First-principles data

monoclinic TlHgAuS$_{2}$ (space group No. 13) / r2SCAN+rVV10 / electron mass (at 6° from [101]) 0.29 m_e / electron mass (at 5° from [10−1]) 0.35 m_e / electron mass (along b) 0.38 m_e
tetragonal Rb$_{2}$BrF (space group No. 129) / r2SCAN+rVV10 / electron mass (in the ab plane) 0.42 m_e / electron mass (along c) 0.57 m_e
triclinic Cs$_{13}$Nb$_{2}$In$_{6}$As$_{10}$ (space group No. 2) / r2SCAN+rVV10 / electron mass (at 3° from c) 3.6 m_e / electron mass (at 8° from a) 7.0 m_e / electron mass (at 6° from the normal to the ac plane) 11 m_e
SrCaMnS3 (space group Cmcm) / r²SCAN / electron mass (along a) 0.51 m_e / electron mass (along b) 0.81 m_e / electron mass (along c) 0.94 m_e
orthorhombic Ba$_{5}$Sn$_{2}$As$_{6}$ (space group No. 55) / r2SCAN+rVV10 / electron mass (along c) 0.13 m_e / electron mass (along b) 0.25 m_e / electron mass (along a) 0.33 m_e
monoclinic C$_{4}$H$_{10}$CuN$_{12}$ (space group No. 14) / r2SCAN+rVV10 / electron mass (at 21° from [101]) 8.6 m_e / electron mass (along b) 17 m_e
Na3OsO4 (space group P2/c) / r²SCAN / electron mass (at 7° from c) 13 m_e / electron mass (along b) 14 m_e / electron mass (at 7° from the normal to the bc plane) 20 m_e
Ac2CuO4 (space group I4/mmm) / r²SCAN / electron mass (in the ab plane) 1.0 m_e
triclinic Zn$_{3}$(HPO$_{4}$)(SeO$_{3}$)$_{2}$·H$_{2}$O (space group No. 2) / r²SCAN / electron mass (at 10° from [1−10]) 1.7 m_e / electron mass (at 16° from the normal to the ab plane) 4.0 m_e / electron mass (at 16° from [110]) 6.3 m_e
tetragonal BaAgAs (space group No. 109) / r2SCAN+rVV10 / electron mass (in the ab plane) 0.098 m_e / electron mass (along c) 0.060 m_e
monoclinic Li$_{3}$Zn$_{2}$SbO$_{6}$ (space group No. 12) / r²SCAN / electron mass (at 5° from the normal to the ab plane) 0.51 m_e / electron mass (across that direction) 0.41 m_e
trigonal CsRbSeO$_{3}$ (space group No. 164) / r²SCAN / electron mass (in the ab plane) 1.7 m_e / electron mass (along c) 3.0 m_e
monoclinic GePN$_{3}$ (space group No. 4) / r²SCAN / electron mass (along b) 0.44 m_e / electron mass (at 2° from the normal to the bc plane) 0.56 m_e / electron mass (at 2° from c) 0.71 m_e
SrO2 (space group Pnma) / r²SCAN / electron mass (along c) 0.35 m_e / electron mass (along a) 0.76 m_e / electron mass (along b) 5.2 m_e
orthorhombic Pd(IO$_{3}$)$_{2}$ (space group No. 61) / r2SCAN+rVV10 / electron mass (along a) 1.4 m_e / electron mass (along b) 1.5 m_e / electron mass (along c) 9.2 m_e
tetragonal Rb$_{2}$TlNbS$_{4}$ (space group No. 82) / r2SCAN+rVV10 / electron mass (in the ab plane) 0.96 m_e / electron mass (along c) 7.7 m_e